First-principles data

bare TiN(100) surface versus an amorphous SiO2 surface with 4.1 OH per nm², initial uptake of bis(cyclopentadienyl)ruthenium after the inhibitor (dimethylamino)trimethylsilane (100 Pa; a full layer wherever it stays), precursor gas at 10 Pa | transition-state theory on r²SCAN+rVV10 (no better than guessing on published processes) (remark: this method missed its lab check on sticking probabilities; first steps on ideal surfaces, not a film's selectivity; one patch of a glass that a learned potential made; the limits are for a further step that takes 1 s or no time; the slab has a lower form; this approach missed its lab check on selectivity; uptake on SiO2 may be too high; uptake on TiN(100) may be too high) | lower bound of log10 of the TiN(100)-to-SiO2 uptake-rate ratio at 150 °C: 33.3 | lower bound of log10 of the TiN(100)-to-SiO2 uptake-rate ratio at 250 °C: 27.2 | upper limit of log10 of the uptake rate on TiN(100) over that on SiO2 at 150 °C: 39.3 | upper limit of log10 of the uptake rate on TiN(100) over that on SiO2 at 250 °C: 32.0